Simulation summary

Q: What does transition-state theory with Eckart tunneling on CCSD(T)//ωB97X-D3(BJ) give for the gas-phase reaction MoCl4 + H2O2 → Mo(OOH)Cl3 + HCl (remark: the same calculation in ωB97M-V missed its lab check on rates; its basis overbinds saddles with such heavy atoms, so the barrier is probably too low)?
A: The log10 of the rate constant in cm³ molecule⁻¹ s⁻¹ (100 °C, high-pressure limit) is -14.6, the log10 of the rate constant in cm³ molecule⁻¹ s⁻¹ (200 °C, high-pressure limit) is -14.5, the log10 of the rate constant in cm³ molecule⁻¹ s⁻¹ (300 °C, high-pressure limit) is -14.3 and the log10 of the rate constant in cm³ molecule⁻¹ s⁻¹ (400 °C, high-pressure limit) is -14.2.

Q: What does transition-state theory with Eckart tunneling on r²SCAN-D4//ωB97X-D3(BJ) give for the oxidative addition reaction Rh(CH2CHCH2)(CO)2 + H2S → RhH(CH2CHCH2)(SH)(CO)2 in the gas phase (remark: the same calculation in ωB97M-V missed its lab check on rates; may be far slower at low pressure)?
A: The log10 of the rate constant in cm³ molecule⁻¹ s⁻¹ (100 °C, high-pressure limit) is -20.7, the log10 of the rate constant in cm³ molecule⁻¹ s⁻¹ (200 °C, high-pressure limit) is -19.2, the log10 of the rate constant in cm³ molecule⁻¹ s⁻¹ (300 °C, high-pressure limit) is -18.2 and the log10 of the rate constant in cm³ molecule⁻¹ s⁻¹ (400 °C, high-pressure limit) is -17.4.

Q: What does transition-state theory with Eckart tunneling on PBE0-D3(BJ)//ωB97X-D3(BJ) give for the gas-phase reaction MoH2Cp2 + SiCl(OSiH3)3 → MoH2CpCl + Si(OSiH3)3(cyclo[CHCHCHCHCH]) (second reactant: a molecular model of a chloride; surface modeled: silica) (remark: not checked against measurements)?
A: The log10 of the rate constant in cm³ molecule⁻¹ s⁻¹ (100 °C, high-pressure limit) is -43.4, the log10 of the rate constant in cm³ molecule⁻¹ s⁻¹ (200 °C, high-pressure limit) is -37.9, the log10 of the rate constant in cm³ molecule⁻¹ s⁻¹ (300 °C, high-pressure limit) is -34.2 and the log10 of the rate constant in cm³ molecule⁻¹ s⁻¹ (400 °C, high-pressure limit) is -31.6.

Q: What does transition-state theory with Eckart tunneling on PBE0-D3(BJ)//ωB97X-D3(BJ) give for the gas-phase reaction Ru(C2H5)Cp(CO)2 + SiH3NHSiH3 → Ru(N(SiH3)2)Cp(CO)2 + C2H6 (second reactant: a molecular model of an imide bridge; surface modeled: silicon nitride) (remark: not checked against measurements; one step's saddle wasn't found in DFT)?
A: The log10 of the rate constant in cm³ molecule⁻¹ s⁻¹ (100 °C, high-pressure limit) is -42.0, the log10 of the rate constant in cm³ molecule⁻¹ s⁻¹ (200 °C, high-pressure limit) is -36.5, the log10 of the rate constant in cm³ molecule⁻¹ s⁻¹ (300 °C, high-pressure limit) is -32.8 and the log10 of the rate constant in cm³ molecule⁻¹ s⁻¹ (400 °C, high-pressure limit) is -30.2.

Task: estimate the transition-state theory with Eckart tunneling on CCSD(T)//ωB97X-D3(BJ) result for the gas-phase ligand exchange CrO2Cl2 + SiH2Cl2 → CrH(O)2Cl + SiHCl3 (remark: not checked against measurements; its basis overbinds saddles with such heavy atoms, so the barrier is probably too low).
Answer: log10 of the rate constant in cm³ molecule⁻¹ s⁻¹ (100 °C, high-pressure limit) -28.6, log10 of the rate constant in cm³ molecule⁻¹ s⁻¹ (200 °C, high-pressure limit) -25.7, log10 of the rate constant in cm³ molecule⁻¹ s⁻¹ (300 °C, high-pressure limit) -23.8 and log10 of the rate constant in cm³ molecule⁻¹ s⁻¹ (400 °C, high-pressure limit) -22.5

Task: estimate the transition-state theory with Eckart tunneling on CCSD(T)//ωB97X-D3(BJ) result for the gas-phase protolysis BCl2F + HF → BClF2 + HCl (remark: the same calculation in ωB97M-V missed its lab check on rates).
Answer: log10 of the rate constant in cm³ molecule⁻¹ s⁻¹ (100 °C, high-pressure limit) -21.9, log10 of the rate constant in cm³ molecule⁻¹ s⁻¹ (200 °C, high-pressure limit) -20.0, log10 of the rate constant in cm³ molecule⁻¹ s⁻¹ (300 °C, high-pressure limit) -18.7 and log10 of the rate constant in cm³ molecule⁻¹ s⁻¹ (400 °C, high-pressure limit) -17.8

Q: What does transition-state theory with Eckart tunneling on r²SCAN-D4//ωB97X-D3(BJ) give for the gas-phase reaction MoO2(CH3O)Cl + CH3OH → MoO2(CH3O)2 + HCl (remark: the same calculation in ωB97M-V missed its lab check on rates)?
A: The log10 of the rate constant in cm³ molecule⁻¹ s⁻¹ (100 °C, high-pressure limit) is -16.9, the log10 of the rate constant in cm³ molecule⁻¹ s⁻¹ (200 °C, high-pressure limit) is -16.5, the log10 of the rate constant in cm³ molecule⁻¹ s⁻¹ (300 °C, high-pressure limit) is -16.1 and the log10 of the rate constant in cm³ molecule⁻¹ s⁻¹ (400 °C, high-pressure limit) is -15.9.

Q: What does transition-state theory with Eckart tunneling on r²SCAN-D4//ωB97X-D3(BJ) give for the gas-phase protolysis Si(CH3)(N(CH3)2)(OCH3)2 + CH3OH → Si(N(CH3)2)(OCH3)3 + CH4 (remark: the same calculation in ωB97M-V missed its lab check on rates)?
A: The log10 of the rate constant in cm³ molecule⁻¹ s⁻¹ (100 °C, high-pressure limit) is -36.8, the log10 of the rate constant in cm³ molecule⁻¹ s⁻¹ (200 °C, high-pressure limit) is -32.5, the log10 of the rate constant in cm³ molecule⁻¹ s⁻¹ (300 °C, high-pressure limit) is -29.5 and the log10 of the rate constant in cm³ molecule⁻¹ s⁻¹ (400 °C, high-pressure limit) is -27.5.

Q: What does transition-state theory with Eckart tunneling on PW6B95-D3(BJ)//ωB97X-D3(BJ) give for the gas-phase reaction MoCp2 + Si(OOH)(OSiH3)3 → MoH(OOSi(OSiH3)3)Cp2 (second reactant: a molecular model of a hydroperoxide; surface modeled: silica) (remark: not checked against measurements; needs a change of spin, so may be far slower; another path, which needs no crossing of spins, may set the rate)?
A: The log10 of the rate constant in cm³ molecule⁻¹ s⁻¹ (100 °C, singlet path, high-pressure limit) is -18.3, the log10 of the rate constant in cm³ molecule⁻¹ s⁻¹ (200 °C, singlet path, high-pressure limit) is -18.1, the log10 of the rate constant in cm³ molecule⁻¹ s⁻¹ (300 °C, singlet path, high-pressure limit) is -18.0 and the log10 of the rate constant in cm³ molecule⁻¹ s⁻¹ (400 °C, singlet path, high-pressure limit) is -17.9.

Q: What does transition-state theory with Eckart tunneling on ωB97M-V//ωB97X-D3(BJ) give for the gas-phase reaction W(OH)Cl5 + H2O → W(OH)2Cl4 + HCl (remark: this method missed its lab check on rates)?
A: The log10 of the rate constant in cm³ molecule⁻¹ s⁻¹ (100 °C, high-pressure limit) is -23.0, the log10 of the rate constant in cm³ molecule⁻¹ s⁻¹ (200 °C, high-pressure limit) is -21.2, the log10 of the rate constant in cm³ molecule⁻¹ s⁻¹ (300 °C, high-pressure limit) is -19.9 and the log10 of the rate constant in cm³ molecule⁻¹ s⁻¹ (400 °C, high-pressure limit) is -19.0.

Q: What does transition-state theory with Eckart tunneling on PW6B95-D3(BJ)//ωB97X-D3(BJ) give for the gas-phase ligand exchange Ir(hfac)(CO)2 + BH3 → IrH(CO)2 + BH2OC(CF3)(CHC(CF3)(O)) (hfac: hexafluoroacetylacetonate) (remark: not checked against measurements; overstated, as the saddle lies below the reactants)?
A: The log10 of the rate constant in cm³ molecule⁻¹ s⁻¹ (100 °C, high-pressure limit) is -14.2, the log10 of the rate constant in cm³ molecule⁻¹ s⁻¹ (200 °C, high-pressure limit) is -14.0, the log10 of the rate constant in cm³ molecule⁻¹ s⁻¹ (300 °C, high-pressure limit) is -13.9 and the log10 of the rate constant in cm³ molecule⁻¹ s⁻¹ (400 °C, high-pressure limit) is -13.7.

Task: estimate the transition-state theory with Eckart tunneling on CCSD(T)//ωB97X-D3(BJ) result for the gas-phase protolysis InF3 + CH3SH → In(CH3S)F2 + HF (remark: the same calculation in ωB97M-V missed its lab check on rates; in ωB97M-V at 300 °C it's limited by collisions, so only an upper bound; overstated, as the saddle lies below the reactants; its basis overbinds saddles with such heavy atoms, so the barrier is probably too low).
Answer: log10 of the rate constant in cm³ molecule⁻¹ s⁻¹ (100 °C, high-pressure limit) -9.4, log10 of the rate constant in cm³ molecule⁻¹ s⁻¹ (200 °C, high-pressure limit) -9.4, log10 of the rate constant in cm³ molecule⁻¹ s⁻¹ (300 °C, high-pressure limit) -9.4 and log10 of the rate constant in cm³ molecule⁻¹ s⁻¹ (400 °C, high-pressure limit) -9.5